Within r2SCAN meta-GGA, an O atom (bonded to 2 In, 1 Ga and 1 Zn; 2.95 Å from the defect) at an O vacancy (charge 0; the missing O was bonded to 2 In and 2 Ga; nearest metals In at 1.6 Å, Ga at 2.0 Å, Ga at 2.4 Å, In at 2.6 Å and Zn at 2.9 Å) in amorphous InGaZnO4 (remark: not checked against measurements; a learned potential made the glass; with the core hole its sign may differ) is found to have an initial-state O 1s binding-energy shift (relative to its element's mean in the defect-free film) of 0.02 eV and an initial-state O 1s binding-energy shift (relative to the same atom without the defect) of 0.21 eV.